First-principles data

## O7 Sb4 [P1̄, no. 2]
GAM results
remark: doubtful: it includes the strain energy of another functional's geometry
formation energy: -1.2 eV/atom

## Pd7CuAs2 [I4/mmm]
optB88-vdW results
remark: doubtful: it includes the strain energy of another functional's geometry
formation energy: -0.2 eV/atom

## Ga1 Pt1 U1 [P6̄2m, no. 189]
SOGGA results
formation energy: -0.5 eV/atom

## B2 Co1 Ni1 [Pmc2₁, no. 26]
optPBE-vdW results
formation energy: -0.3 eV/atom

## S2 Se4 Sn2 Zr1 [Cm, no. 8]
GGA-PBEsol results
remark: doubtful: it includes the strain energy of another functional's geometry
formation energy: -0.7 eV/atom

## Ag3 S1 Se3 Ta1 [R3m, no. 160]
PET-OMat-S+D3(BJ) (machine-learned potential) results
formation energy: -0.3 eV/atom

## F6 K3 La1 [C2/m, no. 12]
SevenNet-l3i5 (machine-learned potential) results
formation energy: -3.4 eV/atom

## L12 VPd₃
optB86b-vdW results
remark: doubtful: it includes the strain energy of another functional's geometry
formation energy: -0.2 eV/atom